PET-OMat-S (machine-learned potential) run on Mn10B4GaGe (space group I422, No. 97) finished: bulk modulus = 161 GPa
PBEsol run on Rh3Co7 (space group P-6m2, No. 187) finished: bulk modulus = 245 GPa
PBEsol run on double perovskite La2CoPtO6 finished: bulk modulus = 177 GPa
PBEsol run on FrNbF6 (space group R-3, No. 148) finished: bulk modulus = 6 GPa
SevenNet-l3i5+D3(BJ) (machine-learned potential) run on Th3ZrN4I4 (space group I4mm, No. 107) finished: bulk modulus = 35 GPa
PET-OMat-S (machine-learned potential) run on Zr5Pt (space group Cmmm, No. 65) finished: bulk modulus = 97 GPa
MEAM (force field) run on CrCo3 (space group I4/mmm) finished: bulk modulus = 194 GPa
r2SCAN run on ordered Ta0.5Nb0.5WMo2 (space group P2/m, No. 10) finished: bulk modulus = 263 GPa
MACE-MPA-0 (machine-learned potential) run on ordered SrZnGe0.5Sn0.5 (space group P-6m2, No. 187) finished: bulk modulus = 44 GPa
SevenNet-l3i5 (machine-learned potential) run on LuGaB2O6 (space group R-3, No. 148) finished: bulk modulus = 164 GPa
PBEsol run on ordered ZrTe0.75Se0.25 (space group Pm, No. 6) finished: bulk modulus = 102 GPa
PBEsol run on Pd6Sn2Si (space group P-62m, No. 189) finished: bulk modulus = 168 GPa